Computed values

With r²SCAN, we obtain for Cu3SbS4 (P-43m) a shear modulus of 27 GPa and a Young's modulus of 73 GPa.
With the study of a defect (r2SCAN+rVV10, against HSE06's band edges), we obtain for the point defect Gaᵢ in monoclinic Ag₂HgSiTe₂Se₂ (C2) a defect formation energy for a midgap Fermi level, minimized over the allowed atomic chemical potentials of 1.48 eV and a formation energy of the interstitial with the Fermi level at midgap, referenced to the pure element of 0.76 eV.
Calculations on the (011̄1) face of trigonal Sr₉Sn₃O₂ (P3̄m1) with r²SCAN (remark: perhaps lowered by a distortion) yield a surface energy γ of 0.65 J m-2.
Calculations on orthorhombic Hf₂TiCo₂Si₃ (Cmcm) with r²SCAN yield a V/N of 14.6 Å^3/atom.